{"compound": "zinc-blende ZnS", "system": "+1.5% isotropic strain within the (001) plane", "method": "DFT (LDA)", "remark": "doubtful", "mean in-plane normal stress in the tension-positive convention [GPa]": 1.282}
{"compound": "ScInGaN3", "space_group": "P3m1", "system": "+2.25% biaxial strain in the (0001) plane", "method": "DFT (PBEsol)", "remark": "doubtful", "mean in-plane normal stress in the tension-positive convention [GPa]": 9.591}
{"compound": "hexagonal ZnTe", "space_group": "P6₃mc", "system": "-3.6% isotropic strain within the (0001) plane", "method": "AM05", "remark": "doubtful", "mean in-plane normal stress in the tension-positive convention [GPa]": -4.053}